1. CoRh2Se6 [C2/m]: AM05 density of states within about 0.2 eV of the Fermi energy 0.298 states/eV per atom
2. Nb8Ni3Pt [C2/m]: r2SCAN Debye temperature derived from elastic moduli 350.0 K
3. wurtzite-derived Zn2PN3, under biaxial strain of -1% in the (001) plane: PBEsol volume per atom 10.2 Å^3/atom
4. V2Zr2S7Se [Cm]: PBEsol density of states within about 0.4 eV of the Fermi energy 0.514 states/eV per atom, spin polarization near EF 39.56 %, max. atomic spin moment ms 0.689 μ_B